We ran r²SCAN and HSE06 on AlNiSm3S7 (space group P63) and found that its largest longitudinal component of the piezoelectric stress tensor in any direction is 0.98 C/m2, its longitudinal d_max is 15.6 pC/N, its highest shear-mode piezoelectric charge coefficient is 17.0 pC/N, its hydrostatic piezoelectric strain coefficient (magnitude) is 4.0 pC/N, its maximum longitudinal piezoelectric voltage coefficient is 107 mV m/N and its maximum piezoelectric coupling k² for the thickness mode is 6.8 %.